tetragonal Zr₂TiAu [P4₂/mmc] | MS-B86bl (remark: doubtful: it includes the strain energy of another functional's geometry) | enthalpy of formation: -0.39 eV atom⁻¹
trigonal Cs₃F₂Br [P3̄m1], on the lattice of Cs3F2Cl | HISS | calculated direct band gap: 6.104 eV
monoclinic Nb₂MoS₆ [Cm] | r²SCAN+D3(BJ) | avg. distance from Nb to its 6 NNs: 2.459 Å
tetragonal MgAg₂SnTe₄ [I4̄], +2.4% uniaxial strain along [100] | DFT (r2SCAN) | mean atomic volume: 33.8 A^3/atom
TiZrSn2Sb2 [P4mm] | DFT-LDA (remark: doubtful: it includes the strain energy of another functional's geometry) | enthalpy of formation: -0.44 eV atom⁻¹
Pb3Zn2S2Te3 [Cm] | DFT (PBEsol) | shear modulus (VRH average): 10.52 GPa | aggregate Young's modulus Y (VRH): 27.67 GPa | ν_VRH: 0.315 | longitudinal sound velocity vl (polycrystalline): 2.407 km s⁻¹ | transverse sound velocity vt of the polycrystalline aggregate: 1.250 km s⁻¹ | θD from elastic constants: 134.7 K
tetragonal NiGe [I4₁/amd] | HISS | calculated Eg: 0.00 eV
orthorhombic ordered Ta₀.₅Nb₀.₅RhPtZn [C222] | SevenNet-l3i5 (machine-learned potential) | mean atomic volume: 15.4 A^3/atom
MgHg2WN4 [I-42m] | PET-MAD-S 1.6 (machine-learned potential) | elastic stiffness coefficient c44: 34.54 GPa | ν_VRH: 0.351 | longitudinal sound velocity vl (polycrystalline): 4.110 km s⁻¹ | transverse sound velocity vt of the polycrystalline aggregate: 1.966 km s⁻¹ | θD from elastic constants: 266.9 K
cubic SrAlO₃ [Pm3̄m] | OFR2 | density of states within about 0.2 eV of the Fermi energy: 0.756 states/eV per atom
In2GaAl2N5 [I-4m2] | TPSSh | calculated direct band gap: 1.673 eV
monoclinic TiTa₂W₃ [P2/m] | DFT (PBEsol) | mean atomic volume: 16.2 A^3/atom
monoclinic Cd₆S₂TeSe₃ [Cm] | DFT (PBEsol) | compression modulus: 52 GPa
rhombohedral SrNiF₆ [R3̄m], -4.5% biaxial strain in the (11-20) plane | DFT (PBEsol) (remark: doubtful: two programs disagree under PBEsol) | strain energy Es: 21.59 meV/atom
tetragonal TiIrNiZn [I4̄m2] | DFT (PBEsol) (remark: doubtful) | intraband plasma energy for polarisation parallel to the c axis: 7.222 eV | ρ0λ along c: 5.312 10⁻¹⁶ Ω m²
orthorhombic Cu₂SiSe₃ [Cmc2₁] | DFT (PBEsol) | enthalpy of formation: -0.27 eV atom⁻¹